AM05 predicts that As3 Cu4 Mn4 P1 (space group Amm2, No. 38) (remark: not the ground state) has a density of electronic states g(E) within roughly 0.4 eV on either side of the Fermi level of 0.679 states/eV per atom, a spin polarization around the Fermi energy of -13.26 % and a highest spin magnetic moment among all atomic sites of 2.980 Bohr magnetons.
r2SCAN+rVV10 predicts that Re2 Te8 Ti1 W1 (space group Pm, No. 6) (0.5 GPa) has a density of electronic states g(E) within roughly 0.4 eV on either side of the Fermi level of 0.402 states/eV per atom.
r2SCAN+D3(BJ) gives Bi8 Se9 (space group R3̄m, No. 166) (cell parameters taken from Bi₈Te₉) a density of electronic states g(E) within roughly 0.4 eV on either side of the Fermi level of 0.107 states/eV per atom.
DFT-PBE predicts that N4 Nb1 Ta2 Ti1 (space group P3m1, No. 156) ((0001)-plane biaxial strain: +1%) has a density of electronic states g(E) within roughly 0.4 eV on either side of the Fermi level of 0.318 states/eV per atom.
DFT-PBE predicts that HfZr5Ti4Si6 (space group Amm2) (+3% biaxial strain in the (001) plane, other dimensions held) has a density of electronic states g(E) within roughly 0.4 eV on either side of the Fermi level of 0.664 states/eV per atom, an energy relative to the unstrained structure of 27.65 meV per atom and a mean in-plane stress σ∥ (positive = tensile) of 8.419 GPa.
DFT-PBE gives Hf1 N2 Zr1 (space group P6̄m2, No. 187) (ordered P6̄m2 structure with 25% unlike-atom pairs) a density of electronic states g(E) within roughly 0.4 eV on either side of the Fermi level of 0.257 states/eV per atom.
DFT (r2SCAN) gives C5 Ge1 Pb6 (space group P3m1, No. 156) a density of electronic states g(E) within roughly 0.4 eV on either side of the Fermi level of 0.160 states/eV per atom.
DFT-PBEsol predicts that NbHf3O8 (space group C222) (+1.6% uniaxial strain along [100]) has a density of electronic states g(E) within roughly 0.4 eV on either side of the Fermi level of 0.327 states/eV per atom, an energy relative to the unstrained structure of 1.080 meV per atom and a tension-positive uniaxial stress of 1.768 GPa.
DFT-PBEsol predicts that Ge3 Si6 Sn7 (space group Pm, No. 6) has a density of electronic states g(E) within roughly 0.4 eV on either side of the Fermi level of 0.169 states/eV per atom.
PBE+D4 gives MgAl (space group Imma) a density of electronic states g(E) within roughly 0.4 eV on either side of the Fermi level of 0.397 states/eV per atom.
DFT-PBE gives Hf5 Si8 Zr3 (space group Pmm2, No. 25) (2 GPa) a density of electronic states g(E) within roughly 0.4 eV on either side of the Fermi level of 0.469 states/eV per atom.
DFT-PBEsol predicts that N3 Nb1 Ta1 Ti1 (space group P6̄m2, No. 187) ([112̄0] axis strained by +2%, remaining dimensions unchanged) has a density of electronic states g(E) within roughly 0.4 eV on either side of the Fermi level of 0.373 states/eV per atom.
DFT-PBE predicts that Co1 Ni3 Si8 (space group R3̄m, No. 166) (sheared by +1.12% between the [11̄00] and [112̄0] axes) has a density of electronic states g(E) within roughly 0.4 eV on either side of the Fermi level of 0.233 states/eV per atom, an energy relative to the unstrained structure of 0.354 meV per atom and a shearing stress of 0.795 GPa.
DFT-PBEsol predicts that Mo3AlC2 (space group P63/mmc) (+2.4% biaxial strain in the (0001) plane, other dimensions held) has a density of electronic states g(E) within roughly 0.4 eV on either side of the Fermi level of 0.728 states/eV per atom, an energy relative to the unstrained structure of 22.24 meV per atom and a mean in-plane stress σ∥ (positive = tensile) of 11.25 GPa.
rSCAN gives As1 Ba8 P1 Pb2 (space group Amm2, No. 38) a density of electronic states g(E) within roughly 0.4 eV on either side of the Fermi level of 0.559 states/eV per atom.
PW91 predicts that Cd1 Cu1 Mg1 O3 (space group P3m1, No. 156) has a density of electronic states g(E) within roughly 0.4 eV on either side of the Fermi level of 0.457 states/eV per atom and a highest spin magnetic moment among all atomic sites of 0.001 Bohr magnetons.